Simulation summary

Formula  Symmetry  Case  Method  Remark  Result
hydrogen-passivated silicon (001) 2×1 surface at −1.5% strain parallel to the surface  -  reaction Ge2H6(g) + H* → GeH3* + GeH4(g) (exchange with a surface group; the molecule's Ge atom gives one of its own H atoms to the leaving group, and takes the surface's) at a surface Si atom, 2.29 nm² surface cell  HSE06-D3(BJ)//r2SCAN+rVV10  not checked against measurements  energy of adsorption before reaction, with negative values for bound states -0.52 eV; reaction energy with both reactants and products at infinite separation -0.26 eV; reaction energy from separated reactants to adsorbed products, before desorption -0.49 eV; desorption energy E_des (gaseous product) 0.23 eV
amorphous InGaZnO4  -  O atom (bonded to 3 In; 3.47 Å from the defect) at interstitial H (charge -1; as H on metal; nearest metals In at 1.9 Å, Ga at 2.0 Å, Zn at 2.6 Å, Ga at 3.1 Å and Zn at 3.4 Å)  LAK on r2SCAN geometries  such values missed their lab check; a learned potential made the glass; usually not the lowest form at this charge  C_Q(¹⁷O) 4.98 MHz
bare (111)-oriented platinum surface  -  C atom (in CO; bonded to O, and to 3 Pt of the surface) of the adsorbed product of the step Ru(dmbd)(CO)3 → Ru(dmbd)(CO)2* + CO* (dmbd = 2,3-dimethylbutadiene), at a coverage of 0.94/nm²  RPBE ΔSCF on r2SCAN+rVV10 geometries  its lab check passed, but had no case like this; the program warned about the relaxation's electronic state; the product may have lower forms  EB(C 1s) (EF = 0, calibrated to one experimental line) 285.72 eV
copper  Fm3̄m, #225  atomic Se_ads on the (111) face, non-reconstructed (332) vicinal, 11.7 Å terraces between close-packed type-B steps with triangular microfacets, Se binding to 1 Cu on the step edge, 1 in the terrace and 2 at the step bottom, Se–Se spacing 7.6 Å along the step  DFT (PBEsol)  not checked against measurements; on a coarse k-mesh; may be a saddle  relative energy ΔE with respect to the preferred site at the step 0.44 eV
the gas-phase dissociative electron attachment e⁻ + MgCl(OtBu) → MgCl⁻ + OtBu  -  -  r2SCAN-D4//ωB97X-D3(BJ)  not checked against measurements  thermodynamic energy threshold E_thr at 0 K 2.49 eV
free-standing HfO₂ slab (parent phase: polar orthorhombic Pca21, orientation: (101), cation layers: 8)  -  1 O²⁻ relocated to the positive face from the negative face for every 73 Å², 1 by 2 surface cell, polar direction parallel to c  r2SCAN+rVV10  not checked against measurements  average net cation charge from Bader analysis in cation layer 1, counted from the face with positive bound charge 2.57 e; average net cation charge from Bader analysis in cation layer 2, counted from the face with positive bound charge 2.64 e; average net cation charge from Bader analysis in cation layer 3, counted from the face with positive bound charge 2.66 e; average net cation charge from Bader analysis in cation layer 4, counted from the face with positive bound charge 2.66 e; average net cation charge from Bader analysis in cation layer 5, counted from the face with positive bound charge 2.66 e; average net cation charge from Bader analysis in cation layer 6, counted from the face with positive bound charge 2.66 e
TiN(001)/a-HfO₂/TiN(001) MIM structure with 5.2 added oxygen atoms per nm²  -  N atom (bonded to 5 Ti at 2.05 to 2.18 Å; 3.4 Å from the defect's centre; in the electrode's outer plane) at Mg on Hf's site (3.1 Å into the amorphous HfO2 from the electrode's outer plane) in a stack  r2SCAN meta-GGA  one small model of the interface; the stack has a lower, rebuilt form  N Bader charge (ground state) -1.68 e
otherwise clean Ge(001)-2×1  -  reaction BCl2* → BCl* + Cl* (decomposition of an adsorbed fragment; the group's Cl moves to a surface Ge atom that is two bonds from its site, and its B atom bonds to a surface Ge atom that is two bonds from its site) at the two atoms of one dimer (Ge-BCl2 and Ge-Cl), 2.56 nm² cell  rev-vdW-DF2//r2SCAN+rVV10  r2SCAN+rVV10 missed its lab check on barriers  activation barrier 1.19 eV; reverse activation energy 0.58 eV
wz-CoO(0001) with 5.7 bridging OH nm⁻², as a model of the native oxide on cobalt  -  reaction C6H6N* + H* → aniline at a full inhibitor layer of aniline (bound by aniline + OH* → C6H6N* + H2O; 3.6 per nm²), 1.40 nm² supercell  transition-state theory on optB88-vdW//r2SCAN+rVV10  r2SCAN+rVV10 missed its lab check on layers' densities and losses; a lower path may exist; other bonds change too; this method nearly closes the oxide's gap  base-10 logarithm of the per-site net rate in s⁻¹ at 150 °C, assuming no competing reactions -0.5; base-10 logarithm of the per-site net rate in s⁻¹ at 250 °C, assuming no competing reactions 3.0; base-10 logarithm of the per-site net rate in s⁻¹ at 350 °C, assuming no competing reactions 5.4; base-10 logarithm of the per-site net rate in s⁻¹ at 450 °C, assuming no competing reactions 7.0
cubic BAs  F-43m  O on As's site, charge +1, O relaxed off the site, no free-carrier scattering  PBEsol (partly with r2SCAN force constants) + T-matrix and Boltzmann transport  the same calculation in r2SCAN missed its lab check on dopants that give free carriers; from a small supercell, whose images affect the defect strongly  lattice thermal conductivity (LTC) with 1 × 10^17 defects/cm^3 at room temperature 1210 W/mK; κ_lat(300 K) at a defect concentration of 1×10¹⁸ cm⁻³ 945 W/mK; lattice heat conductivity for 1 × 10¹⁹ defects per cubic centimeter at room temperature 349 W/mK; lattice thermal conductivity κL (300 K, 1e20 defects/cm³) 94.9 W/mK
B3 aluminum phosphide  -  Cuᵢ defect, +1 charge state, excluding phonon scattering by free carriers  r2SCAN + T-matrix and Boltzmann transport  this method missed its lab check on dopants that give free carriers; the defect's scattering is probably a little low  lattice thermal conductivity (LTC) with 1 × 10^17 defects/cm^3 at room temperature 105 W/mK; κ_lat(300 K) at a defect concentration of 1×10¹⁸ cm⁻³ 101 W/mK; lattice heat conductivity for 1 × 10¹⁹ defects per cubic centimeter at room temperature 85.0 W/mK; lattice thermal conductivity κL (300 K, 1e20 defects/cm³) 48.1 W/mK; κ_lat(300 K) at a defect concentration of 1×10²¹ cm⁻³ 17.8 W/mK
the gas-phase dissociation IrF3(OH) → IrF3 + OH  -  -  CCSD(T)//ωB97X-D3(BJ)  not checked against measurements  BDE(0 K) 3.22 eV
surface reaction HCOOH* + Cl* ⟶ HCOO* + HCl* on the Rh(111) slab  -  -  harmonic transition-state theory on optB88-vdW//rev-vdW-DF2  the same calculation in rev-vdW-DF2 missed its lab check on barriers  log10 of the forward rate constant in site⁻¹ s⁻¹ at 200 °C and unit coverages 5.2; log10 of the forward rate constant in site⁻¹ s⁻¹ at 300 °C and unit coverages 6.7; log10 of the forward rate constant in site⁻¹ s⁻¹ at 400 °C and unit coverages 7.7; log10 of the reverse reaction rate per site in s⁻¹ at unit coverages and 300 °C 11.9
Si-H bond oxidation by H₂O₂ in water (SiGe cluster model Si(GeH₃)F₂-H)  -  with 3 extra water molecules treated explicitly, 1 mol L⁻¹ etchant, oxidation via a multistep mechanism  LC-ωPBE-D3(BJ)/SMD//B3LYP-D4  this method missed its lab check; the change with temperature is unreliable  log10 k (Eyring, per bond, k in s⁻¹, 80 °C, 1 M etchant) -5.3
an isolated pair of neutral Sr and Sb atoms  -  lowest electronic state found, head-on collision, by centre-of-mass energy  scalar-relativistic ωB97M-V  not checked against measurements  closest-approach distance at 1 eV 2.367 Å; closest-approach distance at 3 eV 2.163 Å; closest-approach distance at 10 eV 1.868 Å; closest-approach distance at 30 eV 1.563 Å; closest-approach distance at 100 eV 1.233 Å; closest-approach distance at 300 eV 0.949 Å
InAl7N8  Cm  S on N's site, an ordered alloy, on the 2a site with 4 Al neighbours at a mean 1.94 Å  DD-RSH-CAM + a hydrogenic model with r2SCAN's band mass  this method missed its lab check  (+/0) donor level above the valence band 5.17 eV; (+/0) donor level below the conduction band 0.05 eV